Computed values

Crystal; Case; Method; Remark; Result
amorphous In-Ga-Zn-O (In:Ga:Zn = 3:2:1); mean spectrum of 8 random O atoms, defect-free, quenched sample 2, 1 eV broadening, energy scale calibrated to ZnO's measured peak; LAK with a full core hole on r²SCAN geometries; "not checked against measurements; a learned potential made the glass"; "oxygen K-edge photoabsorption cross section at peak 1 of 2 0.90 Mb; σ_peak (O K-edge, 2nd of 2 peaks) 0.74 Mb"
Ga2O3 (amorphous); "O atom (neighbours Ga at 1.79 Å (which has 4 O), Ga at 1.88 Å (5 O), Ga at 1.99 Å (5 O); 1.44 Å from the defect) at an O vacancy (charge +2; the missing O was bonded to 3 Ga; nearest metals Ga at 1.6 Å, Ga at 2.1 Å, Ga at 2.2 Å, Ga at 3.1 Å and Ga at 3.3 Å), 1 eV broadening, energy scale calibrated to ZnO's measured peak"; r²SCAN with a full core hole; "not checked against measurements; a learned potential made the glass; includes a lasting rearrangement of the glass"; "oxygen K-edge photoabsorption cross section at peak 1 of 3 1.52 Mb; σ_peak (O K-edge, 2nd of 3 peaks) 0.63 Mb; absolute height of the 3rd of 3 oxygen K-edge absorption peaks 0.46 Mb"
non-crystalline Ga-Zn oxide of metal composition Ga:Zn = 1:1; O atom (neighbours Ga at 1.81 Å (which has 4 O), Ga at 1.82 Å (4 O), Zn at 2.03 Å (5 O)), defect-free, quenched sample 5, 1 eV broadening, energy scale calibrated to ZnO's measured peak; LAK with a full core hole on r²SCAN geometries; "not checked against measurements; a learned potential made the glass"; oxygen K-shell absorption cross-section σ at the spectrum's only peak 1.08 Mb